Calculated properties

r²SCAN+rVV10 predicts that MoF6 adsorbed on amorphous Si3N4 with 4.3 NH2 and 4.3 NH per nm² (molecular adsorption, coverage 0.86 nm⁻²) (remark: the gap nearly closes, so it's sensitive to the cell and method; one small patch, and a learned potential made the glass; the surface is metastable, as it has a lower form; at best metastable, as a reacted form is lower in r2SCAN+rVV10) has a shortest Mo-N bond length between adsorbate and surface of 2.32 Å, a minimum H-bond length, surface N-H···F (H···acceptor distance) of 2.12 Å and a largest Mo-F bond length change upon adsorption of 0.046 Å. transition-state theory on rev-vdW-DF2//r²SCAN+rVV10 predicts that the reaction MoCl5 → MoCl4* + Cl* at a full inhibitor layer of trimethylamine (bound by NMe3 → C3H8N* + ½ H2; 3.3 per nm²), less one molecule per cell, on Mo (110), bare (lateral cell area 1.54 nm², under 10 Pa of gas) (remark: not checked against measurements; from a constrained structure, not a true saddle; other bonds change too; with estimated vibrations) has a log10(r_net / s⁻¹) per site at 250 °C, competing reactions neglected of 4.1, a log10(r_net / s⁻¹) per site at 400 °C, competing reactions neglected of 4.1 and a log10(r_net / s⁻¹) per site at 550 °C, competing reactions neglected of 4.0. PBE0-D3(BJ)//ωB97X-D3(BJ) predicts that the gas-phase dissociative ionization e⁻ + Ru(EtCp)Me(CO) → Ru(EtCp)(CO)⁺ + CH3 + 2 e⁻ (remark: not checked against measurements) has an Eth (thermochemical, 0 K) of 8.75 eV. r²SCAN+rVV10 predicts that tetragonal (P42/nmc) HfO2:Y with Y at a cation-site fraction of 6.25% and compensating V_O at an O-site fraction of 1.56% (Hf30Y2O63 SQS supercell, one configuration, matched to the polar phase's (111) plane at +2% biaxial strain, own lowest-energy orientation) (remark: the tetragonal cell is distorted, and is tetragonal only on average) has an average effective coordination number of Y of 7.5, a mean Y bond length of 2.324 Å, an average effective coordination number of Hf of 6.5, a mean Hf bond length of 2.133 Å, an average effective coordination number of O of 3.4 and a mean O bond length of 2.143 Å. RPBE-D3//r²SCAN+rVV10 gives atomic H adsorbed on GaAs(100)-(2×2), ending in As dimers with one H each (coverage 0.78 per nm², reacted: H2 (with H from the surface, unbound)) (remark: not checked against measurements; other products may be lower) a reactive chemisorption energy, gas-phase reference (negative = exothermic) of -1.67 eV. r²SCAN-D4//ωB97X-D3(BJ) gives gas-phase negative ion formation via e⁻ + ZrCl(OH)3 → Zr(OH)3⁻ + Cl (remark: not checked against measurements) an Eth (thermochemical, 0 K) of 4.97 eV. r²SCAN-D4//ωB97X-D3(BJ) predicts that the gas-phase ligand exchange MoF6 + TiCl4 → MoClF5 + TiCl3F (remark: not checked against measurements) has an enthalpy change of the reaction at 298 K of 3.1 kJ/mol. r²SCAN+rVV10 gives a short-circuited capacitor of tetragonal P4mm BaTiO3(001) with Rh-terminated RhAl(001) electrodes (thickness 17 cation planes, terminated by BaO, RhAl in the CsCl structure strained to match the ferroelectric, abrupt junctions, single-domain state, plane 1 at the interface that P points away from) (remark: not checked against measurements; the electrode is strained by up to 5.7%) a cation–anion polar displacement along the film normal in cation plane 7 of 0.13 Å, a cation–anion polar displacement along the film normal in cation plane 8 of 0.15 Å, a cation–anion polar displacement along the film normal in cation plane 9 of 0.13 Å, a cation–anion polar displacement along the film normal in cation plane 10 of 0.14 Å, a cation–anion polar displacement along the film normal in cation plane 11 of 0.13 Å and a cation–anion polar displacement along the film normal in cation plane 12 of 0.14 Å. transition-state theory on rev-vdW-DF2//r²SCAN+rVV10 gives the reaction O-H* + AlHMe2 → O-AlMe2* + H2 (AlHMe2 = hydridodimethylaluminium) on methylated amorphous SiO2 (a model of SiOCH), with 2.8 Si-CH3 and 1.4 OH per nm² (1.45 nm² cell, gas at 10 Pa) (remark: this method missed its lab check on sticking probabilities; one patch of a glass that a learned potential made; the slab may have a lower form) a log10(r_net / s⁻¹) per site at 150 °C, competing reactions neglected of 4.5, a log10(r_net / s⁻¹) per site at 250 °C, competing reactions neglected of 4.4, a log10(r_net / s⁻¹) per site at 350 °C, competing reactions neglected of 4.2 and a log10(r_net / s⁻¹) per site at 450 °C, competing reactions neglected of 3.7. PBE0-D3(BJ)//ωB97X-D3(BJ) predicts that the gas-phase dissociative ionization e⁻ + Mo(iPrCp)2H → Mo(iPrCp)H⁺ + iPrCp + 2 e⁻ (remark: not checked against measurements; a ground state's spin is unsure) has an Eth (thermochemical, 0 K) of 10.93 eV. RPBE + transition-state theory with r²SCAN vibrations gives the copper vacancy at the aluminum/copper-terminated (20-1) face of CuAl in the C2/m structure (reconstructed within the 1×1 surface cell to the lowest energy found, bulk cell angle β = 125°) (remark: the same calculation in r2SCAN missed its lab check on pure metals' adatoms; a lower path may exist; this form of the face wouldn't be stable in equilibrium) a log10[Dd (cm²/s)] across [0-10] at T = 300 °C of -11.5. rev-vdW-DF2 predicts that one tungsten atom incorporated on the silicon sublattice in the outermost plane of the silicon-terminated (011) face of IrSi (c > a > b cell setting) (remark: this method missed its lab check on pure metals) has an energy to replace one silicon atom with tungsten using the elemental solids as reservoirs of 2.97 eV. rev-vdW-DF2 predicts that the reaction Si3H8* + Cl* → SiH3SiH2SiH2* + HCl* on Si-terminated C54-TiSi2(111) (remark: not checked against measurements) has a reaction energy at infinite separation of the adsorbed species of 0.64 eV. HSE06 on r²SCAN geometries predicts that an O atom (bonded to 3 In and 1 Zn; 3.94 Å from the defect) at an O vacancy (charge +2; the missing O was bonded to 1 In and 3 Zn; nearest metals Zn at 1.9 Å, In at 2.1 Å, Zn at 2.2 Å, Zn at 3.1 Å and Zn at 3.2 Å) in non-crystalline In-Zn oxide of metal composition In:Zn = 1:1 (remark: such values missed their lab check; a learned potential made the glass) has a ¹⁷O quadrupolar coupling constant C_Q of -2.71 MHz. DFT-r2SCAN gives a native Zr interstitial (Zr(i)) in m-ZrO2 (global-minimum configuration found for each charge state) (remark: not checked against measurements) an Ω_rel for q = +3 with EF at the valence-band maximum of 19.0 Å3 and an Ω_rel for q = +3 with EF at the conduction-band minimum of 19.3 Å3. PBE0-D3(BJ)//ωB97X-D3(BJ) gives the gas-phase dissociative electron attachment e⁻ + Mo(NtBu)2(NH2)2 → Mo(NtBu)2(NH2)⁻ + NH2 (remark: not checked against measurements) an Eth (thermochemical, 0 K) of 2.58 eV. r²SCAN+rVV10//rev-vdW-DF2 predicts that dissociation of adsorbed C2H6 into 2 adsorbed CH3 on Ru(10-15) (remark: the same calculation in rev-vdW-DF2 missed its lab check) has a forward activation barrier from the adsorbed reactant of 1.55 eV and a TS energy vs. gas-phase reactant of 0.90 eV. B3LYP-D4/C-PCM with no outer waters predicts that Co(C6H5N3)(H2O)5²⁺ (aq) (octahedral, quartet, ligand bound by 1 ring N, protonated at ring N; ligand, in any protonation state: benzotriazole) has a highest harmonic vibrational frequency of 3828 cm-1. ωB97M-V//ωB97X-D3(BJ) gives the gas-phase dissociation ZrCl2(NMe2) → ZrCl2 + NMe2 (remark: not checked against measurements) a BDE(0 K) of 4.09 eV. HSE06-D3(BJ)//r²SCAN+rVV10 predicts that aniline adsorbed on a-Al2O3 slab with 7.2 surface OH per nm² (simulation cell cross-section 1.11 nm²) (remark: not checked against measurements; one patch of a glass that a learned potential made; the slab has a lower form) has a molecular adsorption energy (negative if bound) of -1.51 eV. PBE0-D3(BJ) predicts that the gas-phase reaction Sb(SiMe3)3 + NH3 → Sb(SiMe3)2(NH2) + SiHMe3 has a transition-state imaginary wavenumber (magnitude) of 790 cm-1, a d(N-H) of the breaking bond in the transition state of 1.184 Å, a d(Sb-Si) of the breaking bond in the transition state of 3.603 Å, a transition-state Si-H bond length (bond being formed) of 2.019 Å and a transition-state Sb-N bond length (bond being formed) of 2.182 Å. rev-vdW-DF2//r²SCAN+rVV10 gives the reaction CH3* + H* → CH4(g) (recombinative desorption) at two neighbouring rebonded atoms at a step's foot (Ge-CH3 and Ge-H) on otherwise H-passivated Si(001)-2×1 surface with rebonded SB steps (periodic surface cell, 4.73 nm²) (remark: r2SCAN+rVV10 missed its lab check on barriers; a state with two lone dangling bonds may have a lower, spin-polarized form) a forward activation energy of 2.22 eV and a reverse activation barrier measured from the adsorbed final state of 1.16 eV. LC-ωPBE-D3(BJ)/SMD//B3LYP-D4 with no outer waters and a literature proton hydration energy predicts that the deprotonation of [Ta(C3H2O4)(OH)3(H2O)] to [TaO(C3H2O4)(OH)2(H2O)]⁻ and H⁺ in aqueous solution (ligand, in any protonation state: malonate) (remark: the same calculation in ωB97M-V/SMD missed its lab check; the method's mean absolute error on like measurements is 4.1 log units) has a −log₁₀ Ka (T = 25 °C) of 3.9. DD-PBE0 on r²SCAN geometries predicts that one additional Cu atom in a low-density amorphous SiO2 network (εF = Eg/2, referenced to the VBM) (remark: not checked against measurements; the glass is a bond-switching model) has a thermodynamically stable charge state of 1 e. HSE06 (relaxed in HSE06) predicts that V_OH defect (one H inside an O vacancy) in a-In-Ga-Zn-O with In:Ga:Zn = 2:1:3 (Fermi level at Ec, μ referenced to ½E[O2] and ½E[H2]) (remark: a learned potential made the glass; not checked against measurements; some of its traps are shallow in r2SCAN, and may ionise in a larger cell) has a standard deviation of the formation energy over sites, charge state -1 of 0.57 eV. ωB97M-V//ωB97X-D3(BJ) gives the gas-phase dissociative ionization e⁻ + AlMe2(dmae) → AlMe2 + dmae⁺ (rearranged) + 2 e⁻ (dmae: 2-dimethylaminoethoxo) (remark: not checked against measurements) an Eth (thermochemical, 0 K) of 10.80 eV. PBEsol on rescaled r²SCAN geometries predicts that a free-standing 1.74 nm thick (112) film of TaP [I41md] (16 atomic layers, unlike faces with the top one Ta-terminated) (remark: not checked against measurements) has an energy per atom relative to the bulk crystal at 0 K of 0.285 eV/atom and an excess energy per unit nominal surface area at 0 K of 2.55 J m-2. DFT (LDA) gives wurtzite Al0.75Sc0.25N with Y on 16.7% of the cation sites ((0001) film at 0% biaxial strain, one quasi-random Al28Sc12Y8N48 cell, single domain) (remark: not checked against measurements) a piezoelectric tensor component e33 of 2.87 C m⁻², a piezoelectric tensor component e31 of -0.83 C m⁻², a piezoelectric tensor component e15 of -0.32 C m⁻² and an effective piezoelectric stress coefficient e31,f of a clamped film of -3.01 C m⁻². detailed balance with unit sticking on rev-vdW-DF2 gives the C(CH2CH3)(SiH3)CHCHCHCH ring adsorbed on Ni/Si-terminated NiSi(111) (remark: this method missed its lab check on binding energies; some starts fell apart, so it may be short-lived) a base-10 logarithm of the desorption rate constant in s⁻¹ at 200 °C of 1.2, a base-10 logarithm of the desorption rate constant in s⁻¹ at 300 °C of 4.4 and a base-10 logarithm of the desorption rate constant in s⁻¹ at 400 °C of 6.7. DFT (LDA) gives a stack of α-In2Se3-type Ga2Se3 (fourfold side down), α-In2Se3-type Ga2Se3 (fourfold side up) and α-In2Se3-type Ga2Se3 (fourfold side down) (bottom to top) in AbBcA BaCcB CaAbC stacking (sites labeled bottom to top, uppercase for anions and lowercase for cations) (remark: not checked against measurements) a V_2 − V_1 (mean electrostatic potential at each layer's atoms, layers numbered from the bottom) of 64.4 mV and a V_3 − V_2 (mean electrostatic potential at each layer's atoms, layers numbered from the bottom) of -40.4 mV. RPBE gives Cu [Fm-3m, cubic] (uniaxial deformation normal to the (110) planes, Poisson effect suppressed) (remark: not checked against measurements; in r2SCAN an instability sets in before the peak) a uniaxial-strain ideal strength σ_ideal at the first Cauchy stress maximum of 17.2 GPa and a nominal tensile strain at the stress maximum of 40.5 %. PBEsol on HSE06 geometries predicts that the model's only O atom bonded to four Zr in the amorphous Hf0.5Zr0.5O2 in a stack of a-Hf0.5Zr0.5O2 on a-SiO2 (remark: atoms' shifts narrowly missed their lab check; one small model of the interface) has an O 1s binding energy shift without final-state screening, with zero at the mean line inside the amorphous Hf0.5Zr0.5O2 film of 0.05 eV.